Simulation summary

With hybrid DFT (HSE06), we obtain for Se at the O position in baddeleyite-type hafnium(IV) oxide (most stable geometry for each charge state) (remark: not checked against measurements) a relaxation volume (charge +2, Fermi level at the valence band top) of 9.8 Å³, a relaxation volume (charge +2, Fermi level at the conduction band bottom) of 9.9 Å³, a slope of the formation energy with tensile biaxial strain in the (001) plane (charge +2, Fermi level at the valence band top) of -247 meV/% and a slope of the formation energy with tensile strain under uniaxial stress along [100] (charge +2, Fermi level at the valence band top) of -36 meV/%.
Calculations on a C interstitial in 4H-carborundum (P63mc, No. 186) (most stable geometry for each charge state) with hybrid DFT (HSE06) (remark: not checked against measurements) yield a relaxation volume (charge +2, Fermi level at the valence band top) of 11.1 Å³, a relaxation volume (charge +2, Fermi level at the conduction band bottom) of 11.8 Å³, a slope of the formation energy with tensile biaxial strain in the (001) plane (charge +2, Fermi level at the valence band top) of -375 meV/%, a slope of the formation energy with tensile strain under uniaxial stress along [100] (charge +2, Fermi level at the valence band top, minimum over orientations) of -172 meV/% and a slope of the formation energy with tensile strain under uniaxial stress along [100] (charge +2, Fermi level at the valence band top, maximum over orientations) of -101 meV/%.
With DD-r²SCAN, we obtain for interstitial C next to interstitial F in diamond cubic Si (Fd-3m) (in its lowest form at each charge) a relaxation volume (charge -1, Fermi level at the valence band top) of 14.0 Å³, a relaxation volume (charge -1, Fermi level at the conduction band bottom) of 16.8 Å³, a slope of the formation energy with tensile biaxial strain in the (001) plane (charge -1, Fermi level at the valence band top, minimum over orientations) of -199 meV/%, a slope of the formation energy with tensile biaxial strain in the (001) plane (charge -1, Fermi level at the valence band top, maximum over orientations) of 68 meV/%, a slope of the formation energy with tensile strain under uniaxial stress along [110] (charge -1, Fermi level at the valence band top, minimum over orientations) of -121 meV/% and a slope of the formation energy with tensile strain under uniaxial stress along [110] (charge -1, Fermi level at the valence band top, maximum over orientations) of 70 meV/%.